{"formula": "bulk diffusion of H in Mo", "xc": "rev-vdW-DF2", "remark": "the same calculation in r2SCAN missed its lab check", "migration barrier of the interstitial H [eV]": 0.16}
{"formula": "near-interface Ga_Hf in an a-HfO2/a-InGaZn4O7 stack", "case": "1.0 Å into the amorphous HfO2 from interface 1, at a site bonded to 7 O", "xc": "TASK", "remark": "one site in one model; includes a wider rearrangement of the stack; involves a charge at which the stack's own anions bond to each other; not converged with the cell's size; the same calculation in HSE06 missed its lab check", "effective correlation energy U (charge 0) [eV]": -1.28}
{"formula": "pristine TiN(100)", "case": "Br atom (bonded to Ti of the surface; one of 2 alike) of reacted Br2 (split into 2 × Br (on Ti)), coverage 0.86 per nm²", "xc": "RPBE ΔSCF on r2SCAN+rVV10 geometries", "remark": "its lab check passed, but had no case like this; other products may be lower", "core-level Br 3d5/2 binding energy (from the Fermi level, calibrated to one measured line) [eV]": 68.41}
{"formula": "niobium(III) nitride (NbN)", "sg": "P-6m2", "case": "vacancy-assisted tantalum migration, on Nb's site, paired with a vacancy of Nb", "xc": "RPBE on r2SCAN geometries", "remark": "not checked against measurements; activation energies built on it missed their lab check", "migration barrier (along [001]) [eV]": 3.01, "upper bound on the migration barrier (in all three dimensions) [eV]": 3.27, "top of the highest hop in which the guest moves (above the lowest guest-vacancy pair) [eV]": 1.94}
{"formula": "H-terminated Ge(111) (one H per surface Ge atom)", "case": "etch step (*Ge)SiI3 → *GeI + SiI2(g) (SiI2 leaving), 1.25 nm² cell", "xc": "HSE06-D3(BJ)//r2SCAN+rVV10 with a ωB97M-V cluster correction", "remark": "r2SCAN+rVV10 missed its lab check on barriers", "activation barrier [eV]": 1.55, "reverse barrier (from the adsorbed products) [eV]": 0.52, "overall barrier (largest rise from any state to a later one, desorption included) [eV]": 1.80}
{"formula": "amorphous In-Zn oxide (In:Zn = 1:5)", "case": "Zn atom (bonded to 4 O; 2.41 Å from the defect) at an O vacancy (charge +2; the missing O was bonded to 4 Zn; nearest metals Zn at 2.1 Å, Zn at 2.4 Å, Zn at 2.5 Å, Zn at 3.1 Å and Zn at 3.2 Å)", "xc": "DFT-r2SCAN", "remark": "such values missed their lab check; a learned potential made the glass; includes a lasting rearrangement of the glass", "quadrupole coupling C_Q of ⁶⁷Zn [MHz]": 40.6, "field-gradient asymmetry η": 0.43}
{"formula": "amorphous oxide of Ga and Zn in the atomic ratio 5:1", "case": "Ga atom (bonded to 5 O; 3.85 Å from the defect) at an O vacancy (charge 0; the missing O was bonded to 3 Ga; nearest metals Ga at 1.5 Å, Ga at 1.6 Å, Ga at 2.2 Å, Ga at 3.1 Å and Zn at 3.5 Å)", "xc": "DFT-r2SCAN", "remark": "such values missed their lab check; a learned potential made the glass", "quadrupole coupling C_Q of ⁷¹Ga [MHz]": 10.0, "field-gradient asymmetry η": 0.72}
{"formula": "amorphous multicomponent oxide with In, Ga and Zn cations in a mole ratio of 2:1:1", "case": "O atom (bonded to 1 In, 1 Ga and 2 Zn; 2.40 Å from the defect) at an O vacancy holding one H (charge -1; as H on metal; the missing O was bonded to 1 Ga and 2 Zn; nearest metals Zn at 1.6 Å, Ga at 1.6 Å, Zn at 2.6 Å, Zn at 2.7 Å and Zn at 3.4 Å)", "xc": "DFT-r2SCAN", "remark": "such values missed their lab check; a learned potential made the glass; it may ionize in a larger cell; metals trap two of the electrons, and in HSE06 such forms are almost never as stable as charge +1", "quadrupole coupling C_Q of ¹⁷O [MHz]": -2.68, "field-gradient asymmetry η": 0.64}
{"formula": "monoclinic ZrO2", "sg": "P21/c", "case": "Pd on Zr's site, charge -3, spin 1/2, about C1 symmetry, nucleus: Pd with 4 O at 2.09 to 2.26 Å, part of the defect and with the most spin", "xc": "r2SCAN on HSE06 geometries", "net spin on the atom (in its Voronoi cell) [electrons]": 0.727}
{"formula": "Ru_5 cluster on α-cristobalite SiO2(101) functionalized with Cl at 4.9 per nm²", "xc": "r2SCAN+rVV10", "remark": "this method missed its lab check; reactions weren't searched for, so a lower one may exist", "energy of a form that breaks surface bonds, relative to the lowest intact form [eV]": -2.07}
{"formula": "low-density amorphous InGaZnO4 (5.24 g/cm³)", "case": "O atom (bonded to 2 Ga and 1 Zn; 3.55 Å from the defect) at an O vacancy with one H 2.5 Å away (charge -1; as H on metal; the missing O was bonded to 1 In and 2 Zn; the metals nearest to the vacant site are Zn at 1.2 Å, In at 1.9 Å, Zn at 2.8 Å, Ga at 3.1 Å and Ga at 3.4 Å)", "xc": "DFT-r2SCAN", "remark": "such values missed their lab check; a learned potential made the glass; metals trap two of the electrons, and in HSE06 such forms are almost never as stable as charge +1", "quadrupole coupling C_Q of ¹⁷O [MHz]": 5.84, "field-gradient asymmetry η": 0.35}
{"formula": "Hf0.5Zr0.5O2 (orthorhombic, (100) orientation) on SiO2 (amorphous)", "case": "Hf atom (bonded to 6 O at 2.03 to 2.58 Å and 1 N at 2.14 Å; bonded to the added N; 0.8 Å into the orthorhombic Hf0.5Zr0.5O2 from the interface) at an O vacancy with added N (charge +1; 0.6 Å into the orthorhombic Hf0.5Zr0.5O2 from the interface) in a stack", "xc": "DFT-HSE06", "remark": "one small model of the interface; the alloy is an ordered stand-in; includes a wider rearrangement of the stack", "intrinsic-atomic-orbital (IAO) charge of Hf (ground state) [e]": 1.57}
{"formula": "pristine GaN(10-10)", "case": "Si atom (in Cl4Si2; bonded to 2 Cl and Si, and to N of the surface; one of 2 alike) of reacted Si2Cl6 (split into Cl4Si2 (on Ga and N) and 2 × Cl (on Ga)), coverage 1.01 per nm²", "xc": "r2SCAN ΔSCF on r2SCAN+rVV10 geometries", "remark": "not checked against measurements; other products may be lower", "core-level Si 2p3/2 binding-energy shift (relative to Si bonded to 3 Cl and Si in gaseous Si2Cl6) [eV]": -1.70, "initial-state part of the Si 2p3/2 shift (relative to Si bonded to 3 Cl and Si in gaseous Si2Cl6) [eV]": -0.27, "final-state (screening) part of the Si 2p3/2 shift (relative to Si bonded to 3 Cl and Si in gaseous Si2Cl6) [eV]": -1.43}
{"formula": "amorphous oxide of Ga and Zn in the atomic ratio 2:1", "case": "Ga atom (bonded to 4 O; 2.42 Å from the defect) at an O vacancy (charge +2; the missing O was bonded to 2 Ga and 1 Zn; nearest metals Ga at 2.3 Å, Zn at 2.3 Å, Ga at 2.4 Å, Ga at 3.1 Å and Ga at 3.4 Å)", "xc": "LAK on r2SCAN geometries", "remark": "such values missed their lab check; a learned potential made the glass", "quadrupole coupling C_Q of ⁷¹Ga [MHz]": 13.2}
{"formula": "TiSi2", "sg": "Cmcm", "case": "Ca on Ti's site, rich limits set by the pure elements or spontaneous vacancies, ignoring other compounds", "xc": "PBEsol on r2SCAN geometries", "remark": "not checked against measurements", "solution energy (Ti-rich, Ca from bulk Ca) [eV]": 2.44, "solution energy (Si-rich, Ca from bulk Ca) [eV]": 0.42}
{"formula": "YPt2Si2", "sg": "I4/mmm", "xc": "DFT-r2SCAN", "remark": "not checked against measurements; the lattice has imaginary phonons at 295 K in one or more functionals", "product ρλ of resistivity and mean free path (constant mean free path, along a) [×10⁻¹⁶ Ω m²]": 12.7, "product ρλ of resistivity and mean free path (constant mean free path, along c) [×10⁻¹⁶ Ω m²]": 9.07, "product ρλ of resistivity and mean free path (constant mean free path, averaged over directions) [×10⁻¹⁶ Ω m²]": 11.2}